Computed values

crystal  system  method  remark  result
MoF4 adsorbed on Mo(110) precovered with 8.0 O per nm²  1.12 nm² cell  r2SCAN+rVV10//rev-vdW-DF2  the same calculation in rev-vdW-DF2 missed its lab check on clean surfaces; the layer rearranges into a higher form than its reference, and a lower one may exist  ΔE_ads (negative for stable adsorption) -3.37 eV; change in adsorption energy relative to the clean surface (positive = weaker binding) 1.13 eV
trisilylamine adsorbed on amorphous SiO2 with 4.1 OH per nm²  molecular adsorbate, areal density 0.69 nm⁻²  rev-vdW-DF2//r2SCAN+rVV10  the same calculation in r2SCAN+rVV10 missed its lab check; one small patch, and a learned potential made the glass; the surface is metastable, as it has a lower form  binding energy to the surface (negative if bound) -0.66 eV
Al(C2H5)3 adsorbed on Al-terminated θ-CuAl2(001) precovered with 2.2 dmap per nm²  1.83 nm² cell, dmap: 1-dimethylamino-2-propoxide  RPBE//rev-vdW-DF2  the same calculation in rev-vdW-DF2 missed its lab check on clean surfaces; the surface itself rearranges; it may split as it lands  ΔE_ads (negative for stable adsorption) 0.24 eV
ClF3 on the monoclinic HfO2(-111) facet, hydroxylated with 2.3 terminal and 2.3 bridging OH per nm² and carrying 2.3 H2O per nm²  molecular adsorbate, areal density 0.76 nm⁻²  HSE06-D3//r2SCAN+rVV10  not checked against measurements; partly dissociated, with a bond stretched by over 18%  binding energy to the surface (negative if bound) -1.52 eV
CH4 adsorbed on fluorinated rutile TiO2(110) with 5.2 terminal and 5.2 bridging F per nm²  molecular adsorbate, areal density 0.87 nm⁻²  r2SCAN+rVV10  not checked against measurements; depends on the slab's thickness; the surface is metastable, as it has a lower form  binding energy to the surface (negative if bound) -0.13 eV
CH3CH2CH2CH3 on Al/Sc-terminated Al3Sc(111)  -  optB88-vdW//rev-vdW-DF2  the same calculation in rev-vdW-DF2 missed its lab check  ΔE_ads (negative for stable adsorption) -0.49 eV; energy of formation from CH4(g) and H2(g) 1.46 eV
ZrCl4 adsorbed on Si(100)-(2×1) with one NH2 and one H per dimer, all NH2 on the same side of the row  molecular adsorbate, areal density 0.85 nm⁻²  HSE06-D3//r2SCAN+rVV10  not checked against measurements  binding energy to the surface (negative if bound) -1.98 eV
HCl on Ni-terminated delta-Ni2Si(100) (axes b < a < c)  -  rev-vdW-DF2  this method missed its lab check; some starts fell apart, so it may be short-lived  ΔE_ads (negative for stable adsorption) -0.49 eV
O2 on Al-terminated gamma-TiAl(110)  -  r2SCAN+rVV10//rev-vdW-DF2  the same calculation in rev-vdW-DF2 missed its lab check; a stray imaginary mode, so a lower structure may lie near; some starts fell apart, so it may be short-lived; the slab's lower magnetic state isn't used  ΔE_ads (negative for stable adsorption) -1.72 eV; energy of formation from H2O(g) and H2(g) 3.25 eV
atomic O adsorbed on the clean InAs(110) surface  coverage of 0.64 nm⁻²  RPBE-D3//r2SCAN+rVV10  the same calculation in r2SCAN+rVV10 missed its lab check; a bond of the surface opens  binding energy to the surface (negative if bound) -3.99 eV; adsorption energy using one-half the total energy of free O2 as the zero -1.09 eV
SiH2F2 adsorbate on Mo3Si(110), Si-terminated  -  optB88-vdW//rev-vdW-DF2  the same calculation in rev-vdW-DF2 missed its lab check  ΔE_ads (negative for stable adsorption) -1.34 eV; ΔE_form with HF, SiH4 and H2 gases as the energy reference -3.92 eV
adsorbed SiHCl3 on Si-terminated tetragonal WSi2(112)  -  optB88-vdW//rev-vdW-DF2  the same calculation in rev-vdW-DF2 missed its lab check  ΔE_ads (negative for stable adsorption) -0.50 eV; ΔE_form with HCl, SiH4 and H2 gases as the energy reference -3.00 eV
SF6 adsorbed on AlN(0001), with NH2 on three in four of the top Al atoms and NH3 on the rest  coverage 1.00 per nm², intact  r2SCAN+rVV10  not checked against measurements; the slab has an unscreened polarization field  binding energy to the surface (negative if bound) -0.26 eV
Zr(NMe2)4 adsorbed on 4H-SiC(0001), with one OH on each top Si atom  molecular adsorbate, areal density 1.02 nm⁻²  r2SCAN+rVV10  not checked against measurements; an idealized termination; at best metastable, as a reacted form is lower in r2SCAN+rVV10  binding energy to the surface (negative if bound) -1.08 eV
CH3CH2CH3 adsorbed on Si-terminated C54-TiSi2(111)  -  RPBE//rev-vdW-DF2  the same calculation in rev-vdW-DF2 missed its lab check  ΔE_ads (negative for stable adsorption) 0.16 eV; energy of formation from CH4(g) and H2(g) 1.76 eV
(3-dimethylaminopropyl)dimethylindium adsorbed on bare β-Ga2O3(010)  molecular adsorbate, areal density 0.73 nm⁻²  RPBE-D3//r2SCAN+rVV10  not checked against measurements; partly dissociated, with a bond stretched by over 18%; the surface is metastable, as it has a lower form; at best metastable, as a reacted form is lower in r2SCAN+rVV10  binding energy to the surface (negative if bound) -2.54 eV
MoF6 on hydroxylated α-Al2O3(0001) with 15.3 bridging OH per nm²  molecular adsorbate, areal density 0.73 nm⁻²  rev-vdW-DF2//r2SCAN+rVV10  not checked against measurements; a bond of the surface opens  binding energy to the surface (negative if bound) -0.63 eV
Zr(NMe2)4 adsorbed on bare CoSi2(111), ending in a Si-Co-Si trilayer  molecular adsorbate, areal density 0.91 nm⁻²  rev-vdW-DF2  not checked against measurements  binding energy to the surface (negative if bound) -3.59 eV
MgCp2 adsorbed on fluorinated wurtzite ZnO(10-10), with 11.9 F per nm²  coverage 0.75 per nm², intact  RPBE-D3//r2SCAN+rVV10  not checked against measurements; partly dissociated, with a bond stretched by over 18%; the gap nearly closes, so it's sensitive to the cell and method; the surface is metastable, as it has a lower form; a bond of the surface opens  binding energy to the surface (negative if bound) -1.55 eV
clean p(2×2) Ge(100) with tilted (buckled) surface dimers and adsorbed O2  molecular adsorbate, areal density 0.78 nm⁻²  RPBE-D3//r2SCAN+rVV10  the same calculation in r2SCAN+rVV10 missed its lab check; at best metastable, as a reacted form is lower in r2SCAN+rVV10  binding energy to the surface (negative if bound) -1.18 eV
SiH2I2 adsorbed on the hydroxylated bixbyite Y2O3 (111) surface (3.1 bridging OH nm⁻²)  molecular adsorbate, areal density 0.52 nm⁻²  HSE06-D3//r2SCAN+rVV10  not checked against measurements; at best metastable, as a reacted form is lower in r2SCAN+rVV10  binding energy to the surface (negative if bound) -2.29 eV
Si2H6 adsorbed on I-precovered (5.2 nm⁻²) Si-terminated NbSi2(10-12)  lateral cell area: 1.53 nm²  r2SCAN+rVV10//rev-vdW-DF2  the same calculation in rev-vdW-DF2 missed its lab check on clean surfaces; the surface itself rearranges; an adsorbed state may be short-lived  ΔE_ads (negative for stable adsorption) -0.43 eV
CO2 adsorbed on Ru(0001)  -  RPBE//rev-vdW-DF2  the same calculation in rev-vdW-DF2 missed its lab check  ΔE_ads (negative for stable adsorption) 0.37 eV; ΔE_form with H2O, CH4 and H2 gases as the energy reference 2.39 eV
Al(N(CH3)2)2(acac) adsorbed on Al/Ir-terminated IrAl(110)  acac: acetylacetonate  r2SCAN+rVV10//rev-vdW-DF2  the same calculation in rev-vdW-DF2 missed its lab check  ΔE_ads (negative for stable adsorption) -3.13 eV; ΔEf (vs. Al(s), CH4(g), H2O(g), NH3(g), H2(g)) 4.77 eV
SiI3OC(CH3)(CHC(CH3)(O)) adsorbed on Si-terminated IrSi(011) (axes b < a < c)  -  r2SCAN+rVV10//rev-vdW-DF2  the same calculation in rev-vdW-DF2 missed its lab check; a lower, chelated state may have been missed  ΔE_ads (negative for stable adsorption) -2.90 eV; formation energy referenced to gas-phase CH4, H2O, SiH4, HI and H2 0.59 eV
HN(CH3)2 adsorbed on Rh(111)  -  r2SCAN+rVV10//rev-vdW-DF2  the same calculation in rev-vdW-DF2 missed its lab check; the slab's lower magnetic state isn't used  ΔE_ads (negative for stable adsorption) -1.61 eV; ΔE_form with CH4, NH3 and H2 gases as the energy reference 0.50 eV
CH3CH(CH3)NC(CH3)NC(CH3)CH3 on Co/Si-terminated CoSi(100)  -  r2SCAN+rVV10//rev-vdW-DF2  the same calculation in rev-vdW-DF2 missed its lab check; the slab's lower magnetic state isn't used  ΔE_ads (negative for stable adsorption) -3.01 eV; ΔE_form with CH4, NH3 and H2 gases as the energy reference 5.93 eV
HBr* on hexagonal La2O3(0001) hydroxylated to 10.0 OH per nm²  molecular adsorbate, areal density 0.83 nm⁻²  r2SCAN+rVV10  not checked against measurements; one of several forms of this termination; the surface is metastable, as it has a lower form; at best metastable, as a reacted form is lower in r2SCAN+rVV10  binding energy to the surface (negative if bound) -0.34 eV
AlHMe2 adsorbed on bare cubic TaN(100), distorted  coverage 0.65 per nm², intact  vdW-DF2  the same calculation in r2SCAN+rVV10 missed its lab check; the thin slab distorts; counts from the monomer, though the vapour can be largely dimers; the surface is metastable, as it has a lower form  binding energy to the surface (negative if bound) -2.12 eV
AlCl adsorbed on bare Cu(111)  coverage 1.14 per nm², intact  rev-vdW-DF2  the same calculation in r2SCAN+rVV10 missed its lab check  binding energy to the surface (negative if bound) -2.14 eV
H2O adsorbed on Si0.5Ge0.5(100)-(2×1), with one Cl on each dimer atom  coverage 0.82 per nm², intact  r2SCAN+rVV10  not checked against measurements; one random arrangement of the alloy  binding energy to the surface (negative if bound) -0.53 eV
SF6(ads) on surface-fluorinated monoclinic-phase ZrO2(-111) with 18.0 F per 100 Å²  molecular adsorbate, areal density 0.75 nm⁻²  ωB97M-V//r2SCAN+rVV10  not checked against measurements; the surface is metastable, as it has a lower form  binding energy to the surface (negative if bound) -0.34 eV